Calculations on AgAuS (Ima2) (P1 order with 50% unlike pairs) with r²SCAN+D3(BJ) yield a theoretical energy band gap of 0.31 eV.